crystal & symmetry & theory & mean atomic volume [Å3/atom] \\
\hline
Ti2MoN3 & Immm, no. 71 & r2SCAN & 9.7 \\